a Si vacancy near the interface of SiO2 on Si0.75Ge0.25(001) strained to Si, 0.9 Å into the Si0.75Ge0.25 from interface 1 by r2SCAN (remark: one site in one model; shallow levels aren't counted; the defect moves or rebonds away from this site; includes a wider rearrangement of the stack) => stable charge state q at EF = EV (Si0.75Ge0.25) 0.00 e, stable charge q at the Si0.75Ge0.25 conduction-band edge Fermi level position -1 e
interstitial hydrogen near the interface of a HfO2/SiO2 stack on Si0.75Ge0.25(001) strained to the Si lattice, 0.6 Å into the Si0.75Ge0.25 from interface 1, the upper (001) face of Si0.75Ge0.25 against SiO2, bonded to 2 Si at charge +1, bonded to 1 Si at charge -1 by HISS (remark: one site in one model; shallow levels aren't counted; its rebonding leaves an atom further out short of a bond) => stable charge state q at EF = EV (Si0.75Ge0.25) 1 e, stable charge q at the Si0.75Ge0.25 conduction-band edge Fermi level position -1 e